[RPBE//rev-vdW-DF2] the reaction BH2OCH(CH2N(CH3)2)(CH3)* → dmap* + BH2* on Cu(111), dmap: 1-dimethylamino-2-propoxide (remark: the reactant is unbound in this method, so this means little): activation barrier from the adsorbed reactant = 1.34 eV
[transition-state theory on rev-vdW-DF2//r2SCAN+rVV10] bare W(110), reaction BuCHCH2 → C6H11* + H* (by C-H scission; BuCHCH2 = 1-hexene), 1.13 nm² cell, gas at 10 Pa (remark: this method missed its lab check on sticking probabilities): Arrhenius activation energy of the reaction from the adsorbed state (250 °C) = 0.17 eV, log10 of the rate constant of the reaction from the adsorbed state in s⁻¹ (250 °C) = 11.5, log10 of the reverse rate constant in s⁻¹ (250 °C) = 7.7, log10 of the reaction probability per collision (250 °C) = 0.0
[r2SCAN+rVV10] a free-standing (011) film of 8 cation layers cut from antipolar orthorhombic (Pbca) Hf0.5Zr0.5O2, indexed on a 10.0 × 5.2 × 5.1 Å cell, Hf and Zr in alternate planes, bare (remark: this method missed its lab check): change from the bulk in the spacing between cation layers 7 and 8 (counted from the face with the higher vacuum level) = -10.3 %
[ωB97M-V/SMD//B3LYP-D4 with no outer waters] aqueous species Ir(OH)(H2O)5²⁺, singlet octahedral complex: HOMO energy = -9.305 eV, LUMO energy (may be a diffuse state) = 0.366 eV, continuum solvation energy = -975.4 kJ/mol, dipole moment (about the center of mass) = 4.80 D
[DFT-HSE06] hexagonal boron nitride, boron vacancy (V_B), at the measured lattice, charge -2, spin 1/2, about Cs symmetry, nucleus: B with 3 N at 1.43 to 1.45 Å, 3.78 Å from the atom with the most spin, mean of 2 alike (remark: in a test radical the isotropic part was over 25% off the all-electron value): principal ¹¹B hyperfine value (smallest in size) = 1.34 MHz, principal ¹¹B hyperfine value (middle in size) = 1.64 MHz, principal ¹¹B hyperfine value (largest in size) = 3.08 MHz, core-polarization part of the isotropic ¹¹B hyperfine coupling = -0.12 MHz
[transition-state theory on HSE06-D3(BJ)//r2SCAN+rVV10] amorphous Al2O3 with 7.2 OH per 100 Å² of surface, reaction [C2F3O2]* + MoO2Cl2 → Cl* + [C2F3O2]MoO2Cl* at a full inhibitor layer of CF3COOH (bound by CF3COOH + OH* → C2O2F3* + H2O; 3.6 per nm²), less one molecule per cell,, 1.11 nm² slab cell, gas phase at 10 Pa (remark: not checked against measurements; one patch of a glass that a learned potential made; the slab has a lower form; with estimated vibrations): log10 of the rate constant of the reaction from the adsorbed state in s⁻¹ (400 °C) = 1.2
[B3LYP-D4/C-PCM] third transition state in the aqueous cleavage of the Si-Si bond of Si(OH)-Si across the dimer of a nine-atom cage cut from Si(100) and capped with H (a cluster model of silicon) by HF, 3 further explicit waters, etchant at 1 mol/L, associative path; at this point: 2 H transfers: Si-Si distance (bond to the leaving group) = 3.930 Å, magnitude of the imaginary frequency = 967 cm-1
[PBE0-D3(BJ)//ωB97X-D3(BJ)] dissociative electron ionisation of an isolated (CF3)2CO molecule into CF3CO⁺, neutral CF3 and 2 outgoing electrons, parent molecule: hexafluoroacetone: thermochemical threshold energy at 0 K = 12.05 eV
[DFT-r2SCAN] gallium nitride (GaN) (space group P63mc), Be substituting for Ga at the I2 intrinsic stacking fault on (0001), charge state -1: Bader charge of Be (on the site nearest the fault plane) = 1.73 e, distance from Be to its nearest atom (on the site nearest the fault plane) = 1.826 Å, Bader charge of Be (far from the fault) = 1.74 e, distance from Be to its nearest atom (far from the fault) = 1.829 Å
[harmonic transition-state theory on r2SCAN+rVV10//rev-vdW-DF2] elementary step CH2C(CH)O* + O* → CH2C(C)O* + OH* on Ru(10-11) (remark: the same calculation in rev-vdW-DF2 missed its lab check on barriers): log10 of the forward rate constant in s⁻¹ (200 °C, per site at unit coverages) = -1.2, log10 of the forward rate constant in s⁻¹ (300 °C, per site at unit coverages) = 1.3, log10 of the forward rate constant in s⁻¹ (400 °C, per site at unit coverages) = 3.1, log10 of the backward rate constant in s⁻¹ (300 °C, per site at unit coverages) = 0.6
[DD-RSH-CAM] rutile SnO2 (space group P42/mnm), Bi on Sn's site (remark: this charge state isn't settled): distance from the Bi atom to its nearest neighbour, O (charge +1) = 2.07 Å, displacement of the Bi atom from the lattice site (charge +1) = 0.00 Å, distance from the Bi atom to its nearest neighbour, O (charge -1) = 2.24 Å, displacement of the Bi atom from the lattice site (charge -1) = 0.00 Å
[r2SCAN+rVV10] one Li atom on free-standing monolayer 1H-MoS2 with one Mo vacancy (remark: not checked against measurements; leaving the opening costs more): barrier to pass through the sheet from its deepest site = 0.67 eV
[r2SCAN+rVV10] one Ni atom on freestanding graphene containing a 55-77 Stone-Wales defect, relaxed adsorption geometry: Bader charge of Ni = 0.48 e, Hirshfeld moment of Ni = 0.00 μB, net spin moment = 0 μB, shortest Ni-C distance = 1.89 Å
[HISS + transition-state theory with a kT/h prefactor] Ge dangling bond back-bonded to three Ge atoms near the GeO2/Ge(001) interface (model 2), 2.3 Å into the Ge from interface 1, total charge 0, reaction: Ge• + H2 → Ge-H + H (remark: one path at one site in one model; the released atom ends up bonded, not free; not checked against measurements): log10 of the zero-point-corrected forward rate per second (at 125 °C) = -1.1, log10 of the zero-point-corrected forward rate per second (at 400 °C) = 4.8
[DFT-PBEsol] O-deficient orthorhombic Pca2_1 HfO2 with uncompensated vacancies on 4.69% of the O sites, Pbcm-mediated uniform switching, O displaced through the metal planes, Hf32O61 supercell, no external stress (remark: the same calculation in r2SCAN+rVV10 missed its lab check; real films switch at far lower fields): intrinsic coercive field from the path's steepest slope (forward) = 15.1 MV/cm, intrinsic coercive field from the path's steepest slope (backward) = 15.1 MV/cm
[ωB97M(2)//PBE0-D3(BJ)] the gas-phase reaction GaHEt2 → GaHEt + Et (remark: not checked against measurements): bond dissociation enthalpy at 298 K = 299.5 kJ/mol
[ωB97X-D3(BJ)] encounter complex for gas-phase conversion of TiF4 and Al(C2H5)3 into Ti(C2H5)F3 and Al(C2H5)2F by ligand exchange, multiplicity = 1: Al-F distance (bond that the reaction forms) = 2.13 Å, Al-F Mayer bond order (bond that the reaction forms) = 0.17
[DFT-HSE06] Mg-substituted wurtzite BeO (4.17% cation-site substitution), no applied stress, one SQS realization with cell contents Be46Mg2O48 (remark: not checked against measurements): static permittivity perpendicular to c (at fixed strain) = 6.83, static permittivity along c (at fixed strain) = 7.66, optical permittivity perpendicular to c = 2.92, optical permittivity along c = 2.98
[scalar-relativistic LDA] an isolated pair of neutral Cl and Nb atoms, lowest electronic state found, relative to the separate atoms (remark: not checked against measurements): interaction energy (1.2 Å apart) = 46.77 eV, interaction energy (1.3 Å apart) = 28.42 eV, interaction energy (1.4 Å apart) = 16.52 eV, interaction energy (1.5 Å apart) = 8.622 eV, interaction energy (1.6 Å apart) = 3.375 eV, interaction energy (1.8 Å apart) = -2.235 eV
[LAK + Landauer transport] Al-substituted Σ27 (1 -4 1)/(-11 -4 5) asymmetric boundary (Ni site, θ = 35.4°) of CsCl-type NiAl, lowest-energy configuration found, 1.92 antisites/nm² (remark: the same calculation in r2SCAN missed its lab check on pure metals' clean boundaries): specific resistance = 0.714 fΩ m², mean electron reflection probability (incident from the (1 -4 1) grain) = 41.3 %, mean electron reflection probability (incident from the (-11 -4 5) grain) = 42.8 %, Landauer conductance per area = 0.5884 ×10¹⁵ S/m²
[DFT-r2SCAN] rs-AlN with 33.3 cation% Mg and 16.7 cation% V, no applied stress, one SQS realization with cell contents Al24Mg16V8N48 (remark: not checked against measurements): lattice constant a = 4.157 Å
[scalar-relativistic r2SCAN] an isolated pair of neutral Al and Cu atoms, lowest electronic state found, spin-unrestricted: expectation value of S² (0.2 Å apart) = 0.00, expectation value of S² (0.25 Å apart) = 2.01, expectation value of S² (0.3 Å apart) = 2.01, expectation value of S² (0.35 Å apart) = 2.01, expectation value of S² (0.4 Å apart) = 2.01, expectation value of S² (0.45 Å apart) = 2.01
[HSE06-D3(BJ) on r2SCAN+rVV10 geometries] antiparallel 2L SnS2 at the AbC AcB → AbC BaC sliding midpoint, anion sites in capitals, lowest plane first, at a biaxial strain of +2% (remark: not checked against measurements; sensitive to the layer spacing, which this method didn't relax): energy relative to AbC AcB stacking = 27.33 meV per unit cell
[r2SCAN+rVV10 on rescaled rev-vdW-DF2 geometries] subsurface interstitial O under the Ni-terminated δ-Ni2Si(100) surface, axes b < a < c, the most weakly bound atom of an adsorbed layer of 9.6 O atoms/nm² (5 per cell), with the others left on the surface, most stable site 2.15 to 4.3 Å deep (remark: the same calculation in rev-vdW-DF2 missed its lab check on pure metals; reference state: metastable, as a structure with another adatom moved lies lower): energy relative to O on the surface = 1.96 eV
[PBEsol on HSE06 geometries] model 3 of the SiO2/Si(001) interface, regular Si-Si bond with added F (charge 0; spin moment 1 μB; 0.5 Å into the Si from the interface; nearest its centre are Si at 0.6 Å, O at 1.2 Å and O at 1.9 Å) in a stack (remark: atoms' shifts narrowly missed their lab check; one small model of the interface; the passivant doesn't stay bonded at the defect; the named bond stays whole, and another breaks): initial-state Si 2p binding-energy shift caused by the defect (mean over 2 atoms 4.4 Å from the defect's centre, the lower in value of 2 sorts there) = 0.01 eV, initial-state Si 2p binding-energy shift caused by the defect (one atom 4.4 Å from the defect's centre, the higher in value of 2 sorts there) = 0.06 eV, initial-state O 1s binding-energy shift caused by the defect (one atom 5.2 Å from the defect's centre) = 0.30 eV, initial-state O 1s binding-energy shift caused by the defect (one atom 5.3 Å from the defect's centre) = -0.13 eV, initial-state O 1s binding-energy shift caused by the defect (one atom 5.5 Å from the defect's centre) = -0.03 eV, initial-state Si 2p binding-energy shift caused by the defect (one atom 6.1 Å from the defect's centre) = 0.11 eV
[r2SCAN-D4/SMD//B3LYP-D4] H2NCH2CH2NH2-assisted aqueous reaction Si(NHSiH3)2F-NHSiH3 + H2O (Si–N cleavage, silicon nitride cluster model), microsolvated by 3 extra waters, 1 mol/L etchant, associative route (remark: this method missed its lab check): Gibbs energy of the fourth transition state relative to the separated reactants (Si-N breaks and H transfer, 25 °C) = 4.9 kJ/mol, Gibbs energy of the product complex relative to the separated reactants (25 °C) = -24.1 kJ/mol
[DFT-PBEsol] SiO2 (amorphous, surface OH: 4.1 nm⁻²), band of the umbrella of CH3 bonded to N (mixed with the antisymmetric deformation of CH3 bonded to N; 4 modes per cell) at the reacting site before the step O-H* + O-Hf(C5H5)(NMe2)2* → (O)2Hf(C5H5)(NMe2)* + HNMe2 (earlier: HfCp(NMe2)3 binds at O-H and loses NMe2 as HNMe2), A_cell = 1.5 nm² (remark: such values missed their lab check in r2SCAN+rVV10; one small patch, and a learned potential made the glass): harmonic wavenumber (intensity-weighted mean) = 1381 cm-1
[rev-vdW-DF2//r2SCAN+rVV10] Cu2O(100) model of the Cu native oxide, with 5.6 bridging OH sites per nm², reaction [C4H9S]* + Ru(tmm)(CO)3 → [C4H9S]Ru(tmm)(CO)2* + CO (Ru(tmm)(CO)3 = tricarbonyl(trimethylenemethane)ruthenium) at a full inhibitor layer of butanethiol (bound by BuSH + OH* → C4H9S* + H2O; 5.6 per nm²), less one molecule per cell,, slab cell with a surface area of 1.43 nm² (remark: not checked against measurements; from a constrained structure, not a true saddle): transition-state energy (relative to the separated reactants) = 3.89 eV, activation barrier (from the adsorbed state) = 4.37 eV
[r2SCAN+rVV10] β-Si3N4(0001), surface coverage 6.0 NH2 nm⁻² and 6.0 NH nm⁻², reaction N-Hf(NH2)2(NMe2)* + NH3 → N-Hf(NH2)3* + HNMe2 (co-reactant's ligand exchange; following N-H* + Hf(NMe2)4 → N-Hf(NMe2)3* + HNMe2 and then N-Hf(NMe2)3* + NH3 → N-Hf(NH2)(NMe2)2* + HNMe2 and then N-Hf(NH2)(NMe2)2* + NH3 → N-Hf(NH2)2(NMe2)* + HNMe2; the grafted Hf is bonded to one N, one NH and one NH2 of the surface), lateral cell area of 1.50 nm² (remark: not checked against measurements): adsorption energy before reaction (negative if bound) = -0.73 eV, reaction energy (from the separated reactants to the separated products) = 0.32 eV, reaction energy (from the separated reactants to the separated products, at the best site found) = 0.15 eV, reaction energy (from the separated reactants to the adsorbed products, before desorption) = -0.49 eV, desorption energy of the gaseous product = 0.82 eV
[r2SCAN+rVV10] otherwise H-covered Si(001)-2×1, with one Sb atom in the nearest like top site that isn't bonded to the site, reaction Cl* + H* → HCl(g) (recombinative desorption) at the two atoms of one dimer (Si-Cl and Si-H), no H on Sb, 2.36 nm² cell (remark: the saddle may be that of another motion): zero-point correction to the activation barrier = -0.05 eV
[DFT-HSE06] 4H-SiC (space group P63mc), Cl on C's site next to interstitial H, 4H polytype, charge +1, spin 1/2, on the quasi-cubic site of C, about C1 symmetry, nucleus: Si with 4 C at 1.89 to 1.90 Å and 1 Si at 2.61 Å, 2.61 Å from the atom with the most spin (remark: the isotropic part lacks core polarization): isotropic ²⁹Si hyperfine coupling a = -26.9 MHz, axial ²⁹Si hyperfine coupling b (A∥ = a + 2b) = -2.17 MHz
[HSE06 on r2SCAN geometries] low-density non-crystalline InGaZnO4 (mass density 4.75 g/cm³), Ga atom (bonded to 4 O; 2.39 Å from the defect) at interstitial H (charge -1; as a hydroxyl; nearest metals Ga at 2.4 Å, In at 2.5 Å, In at 2.6 Å, In at 2.8 Å and Ga at 3.0 Å) (remark: such values missed their lab check; a learned potential made the glass; it may ionize in a larger cell; metals trap two of the electrons, and in HSE06 such forms are almost never as stable as charge +1; the sign means little, as η is near 1): quadrupole coupling C_Q of ⁷¹Ga = -12.7 MHz